Hf₂PdAg₃ in P4mm / DFT-HSE06 / electronic density of states near the Fermi level (within about 0.4 eV): 0.304 states/eV per atom
BaAuGa in P213 / DFT-HSE06 / electronic density of states near the Fermi level (within about 0.4 eV): 0.305 states/eV per atom